DFT results

1. Zn₄SeS₃ [P4̄3m], As dopant on a Zn site (As_Zn), an ordered alloy: r²SCAN nearest-neighbour As–S distance, charge state -1 2.51 Å, Δr(As) from the lattice site, q = -1 0.80 Å